Computed values

Al on Hf's site next to Si on Hf's site in monoclinic HfO2 in P21/c (charge 0, spin 1/2, about C1 symmetry, nucleus: Si with 4 O at 1.64 to 1.66 Å, part of the defect, 2.87 Å from the atom with the most spin) was studied in HSE06 hybrid DFT (remark: a lower, rearranged state exists), where its net unpaired spin inside the atomic Voronoi polyhedron equals -0.006 electrons, its s-projected spin magnetization within the atom's PAW sphere equals -0.002 electrons, its local p-channel spin population (PAW-sphere projection) equals -0.004 electrons and its d-orbital spin population in the atom's PAW sphere equals 0.001 electrons.

Within r²SCAN on HSE06 geometries, a Nb dopant on a Zr site in monoclinic zirconia (charge 0, spin 1/2, about C1 symmetry, nucleus: O with 2 Zr at 2.07 to 2.08 Å and 1 Nb at 2.08 Å, 2.08 Å from the atom with the most spin) is found to have a net unpaired spin inside the atomic Voronoi polyhedron of 0.013 electrons.

Within r²SCAN on HSE06 geometries, an Ag dopant on a Si site in 4H-silicon carbide (4H polytype, charge -1, spin 1, on the hexagonal site of Si, about C3v symmetry, nucleus: C with 4 Si at 1.88 to 1.89 Å, 2.91 Å from the atom with the most spin, mean of 3 alike) is found to have a net unpaired spin inside the atomic Voronoi polyhedron of 0.020 electrons.

Mg in an interstitial position in diamond cubic silicon in Fd-3m, No. 227 (charge +1, spin 1/2, about Td symmetry, nucleus: Si with 4 Si at 2.35 to 2.36 Å, 7.09 Å from the atom with the most spin, mean of 12 alike) was studied in r²SCAN on HSE06 geometries (remark: probably depends on the cell's size; sensitive to the k-mesh), where its net unpaired spin inside the atomic Voronoi polyhedron equals 0.005 electrons.